Simulation summary

Task: estimate the PBEsol on r²SCAN geometries result for Zr diffusion via vacancies in V2AlC (#194) (replacing aluminum, with an aluminum-site vacancy as its partner) (remark: not checked against measurements; an upper bound; activation energies built on it missed their lab check).
Answer: migration barrier within the (001) plane 0.83 eV and peak energy of the highest impurity–vacancy exchange step, measured from the most strongly bound impurity–vacancy pair 0.66 eV

Q: What does RPBE on r²SCAN geometries give for In_i diffusion in CoSi2 (#225) (remark: not checked against measurements)?
A: The activation energy for migration in three dimensions is 2.27 eV, the formation energy of the highest transition state for In migration, referenced to bulk In is 5.51 eV, the energy cost of the true interstitial over the most stable form, where it replaces a host atom on its site is 1.48 eV and the interstitial migration energy Em along a path that never takes a substitutional site is 2.61 eV.

Task: estimate the RPBE on r²SCAN geometries result for Ge migration by the vacancy mechanism in IrSi (Pnma) (on Si's site, paired with a vacancy of Si, axes b < a < c) (remark: not checked against measurements; activation energies built on it missed their lab check).
Answer: migration energy along [010] 1.25 eV, upper bound on the migration barrier for three-dimensional diffusion 1.85 eV and peak energy of the highest impurity–vacancy exchange step, measured from the most strongly bound impurity–vacancy pair 0.98 eV

Q: What does PBEsol give for Ca_i diffusion in rutile GeO2 (#136) (path: the lowest for long-range travel along one line, charge +2) (remark: not checked against measurements)?
A: The diffusion barrier is 0.33 eV.

Task: estimate the PBEsol on r²SCAN geometries result for Cd diffusion via vacancies in ZrN (#225) (replacing zirconium, with a zirconium-site vacancy as its partner) (remark: not checked against measurements; activation energies built on it missed their lab check).
Answer: activation energy for migration in three dimensions 4.09 eV and peak energy of the highest impurity–vacancy exchange step, measured from the most strongly bound impurity–vacancy pair 1.14 eV

Q: What does RPBE on r²SCAN geometries give for Ca migration by the vacancy mechanism in Nb4N3 (I4/mmm) (on Nb's site, paired with a vacancy of Nb) (remark: not checked against measurements; activation energies built on it missed their lab check)?
A: The migration barrier within the (001) plane is 3.29 eV, the upper bound on the migration barrier for three-dimensional diffusion is 4.34 eV and the peak energy of the highest impurity–vacancy exchange step, measured from the most strongly bound impurity–vacancy pair is 3.02 eV.

Task: estimate the optB86b-vdW on r²SCAN geometries result for Zn diffusion via vacancies in TiTaN2 (#141) (alloy with ordered site occupancy, diffusing atom at a N lattice site, forming a pair with a missing N atom) (remark: not checked against measurements; activation energies built on it missed their lab check).
Answer: migration energy along [010] 2.74 eV, upper bound on the migration barrier for three-dimensional diffusion 2.77 eV and peak energy of the highest impurity–vacancy exchange step, measured from the most strongly bound impurity–vacancy pair 1.74 eV

Task: estimate the HSE06 result for Ag migration by the interstitial mechanism in wurtzite BeO (P63mc) (path: the lowest for long-range travel within one plane, charge 0) (remark: not checked against measurements).
Answer: diffusion barrier 1.61 eV

Q: What does r2SCAN give for Y diffusion via vacancies in ZrC (#225) (replacing zirconium, with a zirconium-site vacancy as its partner) (remark: not checked against measurements; a lower path may be missing; activation energies built on it missed their lab check)?
A: The activation energy for migration in three dimensions is 5.03 eV and the peak energy of the highest impurity–vacancy exchange step, measured from the most strongly bound impurity–vacancy pair is 3.71 eV.

Task: estimate the PBEsol result for diffusion of the interstitial C along the Σ3 (111)[1-10] symmetric tilt grain boundary in fluorite NiSi2 (remark: not checked against measurements; some host atoms leave their sites in the lowest form).
Answer: migration barrier along [1-10] 0.91 eV, migration barrier along [11-2] 0.91 eV, lowest-direction migration energy relative to bulk 0.41 eV and migration barrier in the easiest direction minus the bulk's, plus the segregation energy -1.13 eV

Q: What does r2SCAN give for Ge_i diffusion in Ti3SiC2 (#194) (remark: not checked against measurements)?
A: The migration barrier within the (001) plane is 0.56 eV, the upper bound on the migration barrier for three-dimensional diffusion is 9.66 eV and the formation energy of the highest transition state for Ge migration, referenced to bulk Ge is 1.58 eV.

Q: What does PBEsol on r²SCAN geometries give for Os diffusion via vacancies in NiAl (#221) (replacing nickel, with a nickel-site vacancy as its partner) (remark: not checked against measurements; activation energies built on it missed their lab check)?
A: The activation energy for migration in three dimensions is 3.74 eV and the peak energy of the highest impurity–vacancy exchange step, measured from the most strongly bound impurity–vacancy pair is 3.74 eV.

Task: estimate the RPBE on r²SCAN geometries result for interstitial vanadium diffusion in TaSi2 (#180) (remark: not checked against measurements).
Answer: activation energy for migration in three dimensions 1.46 eV and formation energy of the highest transition state for V migration, referenced to bulk V 4.92 eV

Q: What does r2SCAN give for Sc migration by the vacancy mechanism in Ni2Al3 (P-3m1) (starting from Sc on Ni's site and a vacancy of Ni, whose lowest pair has Sc moved to Al's site) (remark: not checked against measurements; an upper bound; activation energies built on it missed their lab check)?
A: The migration barrier within the (001) plane is 2.56 eV, the upper bound on the migration barrier for three-dimensional diffusion is 2.81 eV and the peak energy of the highest impurity–vacancy exchange step, measured from the most strongly bound impurity–vacancy pair is 1.68 eV.

Q: What does r2SCAN give for Mo diffusion via vacancies in ScAl (#221) (Mo substituting for Sc together with an Sc vacancy as the initial state, whose lowest-energy solute-vacancy complex places Mo on an Al site) (remark: not checked against measurements; the whole cell distorts, so it may depend on the cell's size; activation energies built on it missed their lab check)?
A: The activation energy for migration in three dimensions is 2.03 eV and the peak energy of the highest impurity–vacancy exchange step, measured from the most strongly bound impurity–vacancy pair is 2.03 eV.

Task: estimate the PBEsol result for diffusion of the F interstitial or interstitialcy along the (10-12) twin boundary in WC-type TaN (remark: not checked against measurements).
Answer: migration barrier along [1-210] 1.70 eV

Q: What does RPBE on r²SCAN geometries give for Ag diffusion via vacancies in Pd2Si (#189) (replacing palladium, with a palladium-site vacancy as its partner) (remark: not checked against measurements; activation energies built on it missed their lab check)?
A: The activation energy for migration in three dimensions is 1.10 eV and the peak energy of the highest impurity–vacancy exchange step, measured from the most strongly bound impurity–vacancy pair is 0.28 eV.

Q: What does PBEsol on r²SCAN geometries give for K migration by the vacancy mechanism in RuTi (Pm-3m) (on Ti's site, paired with a vacancy of Ti) (remark: not checked against measurements; an upper bound; activation energies built on it missed their lab check)?
A: The activation energy for migration in three dimensions is 2.69 eV and the peak energy of the highest impurity–vacancy exchange step, measured from the most strongly bound impurity–vacancy pair is 0.72 eV.

Task: estimate the optB86b-vdW on r²SCAN geometries result for Be diffusion via vacancies in TiB2 (#191) (replacing titanium, with a titanium-site vacancy as its partner) (remark: not checked against measurements; activation energies built on it missed their lab check).
Answer: migration barrier within the (001) plane 4.72 eV, upper bound on the migration barrier for three-dimensional diffusion 8.53 eV and peak energy of the highest impurity–vacancy exchange step, measured from the most strongly bound impurity–vacancy pair 4.72 eV

Q: What does optB86b-vdW on r²SCAN geometries give for Li diffusion via vacancies in RuSi (#221) (replacing silicon, with a silicon-site vacancy as its partner) (remark: not checked against measurements; activation energies built on it missed their lab check)?
A: The activation energy for migration in three dimensions is 2.17 eV and the peak energy of the highest impurity–vacancy exchange step, measured from the most strongly bound impurity–vacancy pair is 2.17 eV.

Q: What does RPBE give for diffusion of the interstitial O in bulk B20 CoSi (remark: the same calculation in r2SCAN missed its lab check; not relaxed in its magnetic state)?
A: The migration barrier Em is 0.93 eV.

Q: What does RPBE on r²SCAN geometries give for Ir migration by the vacancy mechanism in NbB2 (P6/mmm) (on Nb's site, paired with a vacancy of Nb) (remark: not checked against measurements; an upper bound; activation energies built on it missed their lab check)?
A: The migration barrier within the (001) plane is 4.41 eV, the upper bound on the migration barrier for three-dimensional diffusion is 7.36 eV and the peak energy of the highest impurity–vacancy exchange step, measured from the most strongly bound impurity–vacancy pair is 1.49 eV.

Task: estimate the r2SCAN result for Fe migration by the vacancy mechanism in MoC (P-6m2) (on Mo's site, paired with a vacancy of Mo) (remark: not checked against measurements; activation energies built on it missed their lab check).
Answer: migration barrier within the (001) plane 2.73 eV, upper bound on the migration barrier for three-dimensional diffusion 3.26 eV and peak energy of the highest impurity–vacancy exchange step, measured from the most strongly bound impurity–vacancy pair 1.84 eV

Task: estimate the optB86b-vdW on r²SCAN geometries result for Pt migration by the vacancy mechanism in NiSi (Pnma) (starting from Pt on Si's site and a vacancy of Si, whose lowest pair has Pt moved to Ni's site, axes b < a < c) (remark: not checked against measurements; activation energies built on it missed their lab check).
Answer: migration energy along [010] 1.42 eV, upper bound on the migration barrier for three-dimensional diffusion 1.86 eV and peak energy of the highest impurity–vacancy exchange step, measured from the most strongly bound impurity–vacancy pair 1.42 eV

Task: estimate the r2SCAN result for Ca diffusion via vacancies in WC (#187) (replacing tungsten, with a tungsten-site vacancy as its partner) (remark: not checked against measurements; activation energies built on it missed their lab check).
Answer: migration barrier within the (001) plane 4.33 eV, upper bound on the migration barrier for three-dimensional diffusion 4.49 eV and peak energy of the highest impurity–vacancy exchange step, measured from the most strongly bound impurity–vacancy pair 0.87 eV

Task: estimate the PBEsol result for diffusion of the interstitial H along the coincidence interface of RuAl(110) with Si-terminated 3C-SiC(111) (coincidence-site match of 13:20 surface cells, θ = 16.1°, SiC strain 0.8%, -1.3%) (remark: the same calculation in r2SCAN missed its lab check; an idealized interface).
Answer: migration barrier along [001] 0.91 eV, migration barrier along [1-10] 0.91 eV, lowest-direction migration energy relative to bulk 0.73 eV and migration barrier in the easiest direction minus the bulk's, plus the segregation energy 0.01 eV

Q: What does r2SCAN give for diffusion of the pair of substitutional Sb and a vacancy on Si sites along the (011) twin boundary in C54 TiSi2 (with a the shortest axis and c the longest) (remark: not checked against measurements)?
A: The migration barrier along [100] is 1.92 eV, the migration barrier along [01-1] is 1.77 eV, the lowest-direction migration energy relative to bulk is 0.88 eV and the migration barrier in the easiest direction minus the bulk's, plus the segregation energy is -0.09 eV.

Task: estimate the RPBE on r²SCAN geometries result for Ru_i diffusion in TaB2 (#191) (remark: not checked against measurements).
Answer: migration barrier within the (001) plane 3.91 eV, upper bound on the migration barrier for three-dimensional diffusion 4.07 eV, formation energy of the highest transition state for Ru migration, referenced to bulk Ru 9.82 eV, energy cost of the true interstitial over the most stable form, where it replaces a host atom on its site 3.71 eV and interstitial migration energy Em along a path that never takes a substitutional site 0.20 eV

Q: What does r2SCAN give for In_i diffusion in Ta5N6 (#193) (remark: not checked against measurements; the ideal crystal is unstable in this method; a lower path may be missing; may be a little too low, as the path may rely on the cell's periodic images)?
A: The activation energy for migration in three dimensions is 6.37 eV, the formation energy of the highest transition state for In migration, referenced to bulk In is 11.00 eV and the interstitial migration energy Em along a path that never takes a substitutional site is 14.39 eV.

Task: estimate the r2SCAN result for Zn_i diffusion in Ta2AlC (#194) (remark: not checked against measurements).
Answer: migration barrier within the (001) plane 0.54 eV, upper bound on the migration barrier for three-dimensional diffusion 8.71 eV and formation energy of the highest transition state for Zn migration, referenced to bulk Zn 1.99 eV

Q: What does r2SCAN give for Mo migration by the interstitial mechanism in zinc-blende GaP (F-43m) (path: the lowest for long-range travel, charge 0) (remark: a change of spin could lower the barrier; not checked against measurements)?
A: The diffusion barrier is 1.70 eV, the activation volume for migration (positive when the barrier increases with pressure) is 17.1 Å^3, the minimum ∂Em/∂ε_biax over orientations, (001) plane, tensile strain positive is -127 meV/%, the biaxial strain sensitivity of the activation energy for migration, (001) plane, tension positive, signed maximum over orientations is -68 meV/%, the min. dE_m/dε over orientations (uniaxial stress ∥ [110], tensile ε > 0) is -86 meV/% and the highest change in migration barrier per unit tensile strain over all orientations, uniaxial stress along [110] is 1 meV/%.

Task: estimate the RPBE on r²SCAN geometries result for Ag migration by the interstitial mechanism in MoP (P-6m2) (remark: not checked against measurements).
Answer: migration barrier within the (001) plane 0.81 eV, activation energy for migration in three dimensions 1.59 eV and formation energy of the highest transition state for Ag migration, referenced to bulk Ag 8.08 eV